Calculated properties

Compound & Space group & System & Theory & Remark & Result & measured \\
\hline
HfNb3TeS & P4mm & - & r2SCAN meta-GGA & - & density 8.62 g/cm³; energy relative to competing phases 22 meV atom⁻¹; cohesion energy 5.86 eV per atom; DOS at E_F 0.35 per eV per atom & - \\
Mo4CP2 (120) surface & Pbam & - & r2SCAN meta-GGA & - & surface energy 1.96 J/m^2 & - \\
Ni6O7 & P-1 & - & r2SCAN+U & - & density 6.23 g/cm³; energy relative to competing phases 73 meV atom⁻¹; DOS at E_F 0.29 per eV per atom & - \\
Ti2FeRu5B2 & P4/mbm & - & r2SCAN meta-GGA & - & net magnetic moment μ 0.00 Bohr magnetons per atom & - \\
HgWI6 & P-1 & - & r2SCAN+rVV10 & - & E_form -0.17 eV per atom & - \\
AgBiRuO4 & Pnma & - & r2SCAN+rVV10 & - & highest magnetic moment on any atom 1.07 μB; magnetization 0.00 T; E(lowest non-FM order) − E(FM) -45 meV per magnetic atom & - \\
Li2YMn2Zr2N6H & Cm & - & HSE06 hybrid DFT & - & calculated direct band gap 2.62 eV & - \\
MnAs & R-3m & - & r2SCAN meta-GGA & - & highest magnetic moment on any atom 3.94 μB; magnetization 1.27 T; absolute spin polarisation at the Fermi level 22 %; E(lowest non-FM order) − E(FM) 47 meV per magnetic atom & MnAs (P63/mmc): ordered moment = 2.7 μB (powder, for Mn, 293 K, form factor extrapolated to H = 0, neutron diffraction), saturation magnetisation = 1.09 T (extrapolated to 0 K) \\
YMnInO5 & P4/nmm & - & r2SCAN+U & - & average volume per atom 11.9 Å³/atom & - \\
ordered HfNbMn3Ga0.5Al0.5 & P3m1 & - & r2SCAN meta-GGA & - & modulus of rigidity 92 GPa; Young's modulus 209 GPa & - \\
GaTiSbO6 & Pbcn & - & r2SCAN+rVV10 & - & average volume per atom 10.4 Å³/atom & - \\
VCr2Cu & P4/mmm & - & r2SCAN meta-GGA & - & highest magnetic moment on any atom 2.70 μB; magnetization 0.82 T; absolute spin polarisation at the Fermi level 54 % & - \\
Ca4MgCo & F-43m & - & DFT (PBEsol) & - & density 2.34 g/cm³; energy relative to competing phases 116 meV atom⁻¹; DOS at E_F 0.79 per eV per atom & - \\
BaO & P4/nmm & - & r2SCAN meta-GGA & - & density 6.21 g/cm³; cohesion energy 5.09 eV per atom & BaO (Fm-3m): cohesive energy = 5.0837 eV per atom (0 K); BaO (rock salt, Fm-3m): density = 5.992 g/cm³ (298 K, X-ray density) \\
Ni4O3(OH)2 & P-3m1 & - & r2SCAN+U+rVV10 & - & modulus of rigidity 72 GPa; Young's modulus 182 GPa & - \\
NiPd2Zn & P4/mmm & - & r2SCAN meta-GGA & the magnetic order is undecided & highest magnetic moment on any atom 0.91 μB; magnetization 0.21 T; absolute spin polarisation at the Fermi level 60 %; E(lowest non-FM order) − E(FM) 2 meV per magnetic atom & - \\
Ca2NiCoN2 & P42/mnm & j: 0.6, double counting: fixed, bands: r2scan, kelvin: 600 & r2SCAN+DMFT at 600 K with J = 0.6 eV and a fixed double counting & - & minimum of the magnetic-ion character at the VBM and at the CBM (DMFT, 0 if gapless or if the gap is set by a wide band) 0.00 % & - \\
SrAl12O19 & P63/mmc & - & r2SCAN meta-GGA & - & average volume per atom 9.2 Å³/atom & - \\
HfO2 & Pbcn & - & r2SCAN+rVV10 & - & calculated direct band gap 5.35 eV & HfO2 (phase not stated): smallest direct gap = 5.9 eV \\
Ti5MoAl2 & Amm2 & - & r2SCAN meta-GGA & - & bulk modulus B 130 GPa & - \\
BiPtAlSe4 & P21/m & - & r2SCAN+rVV10 & - & density 6.64 g/cm³; energy relative to competing phases 74 meV atom⁻¹; cohesion energy 3.89 eV per atom & - \\
KSbO3 & R-3 & - & r2SCAN+rVV10 & - & modulus of rigidity 38 GPa; Young's modulus 99 GPa & - \\
SrRuO5 & P21/c & - & r2SCAN meta-GGA & the magnetic order is undecided & net magnetic moment μ 0.14 Bohr magnetons per atom & - \\
Lu2Zn2O5 & P42/m & - & r2SCAN meta-GGA & - & net magnetic moment μ 0.00 Bohr magnetons per atom & - \\
Ba2LaNb5O15 (100) surface & P4/mbm & - & r2SCAN meta-GGA & - & surface energy 1.01 J/m^2 & - \\
AgAlS2 & P3m1 & - & r2SCAN meta-GGA & - & E_form -0.84 eV per atom & - \\
Fe2Al3Si & Fd-3m & - & r2SCAN meta-GGA & - & energy gain of the most stable altermagnetic configuration over the lowest non-altermagnetic one -25.4 meV per magnetic atom & - \\
SiF4 & Pbcn & - & r2SCAN meta-GGA & - & net magnetic moment μ 0.00 Bohr magnetons per atom & - \\
Mn3RuSb4 & P-3m1 & - & r2SCAN+rVV10 & - & calculated bandgap energy 0.00 eV & - \\
CaGePN3 & Pna21 & - & r2SCAN meta-GGA & - & density 3.96 g/cm³; cohesion energy 4.77 eV per atom & - \\
Si2Te & Cmcm & - & r2SCAN+rVV10 & - & E_form 0.00 eV per atom & - \\
Bi2ZrO5 & P21/c & - & r2SCAN+rVV10 & - & E_form -2.23 eV per atom & - \\